Calculated properties

| crystal | symmetry | theory | result |
|---|---|---|---|
| Mo6RbSe7 | No. 148 | DFT-r2SCAN | product of resistivity and electron mean free path along the least favourable axis 429 ×10⁻¹⁶ Ω m² |
| InZnZr3 | No. 11 | DFT-r2SCAN | average net Bader charge per Zr atom 0.79 e; average net Bader charge per Zn atom -1.07 e; average net Bader charge per In atom -1.30 e |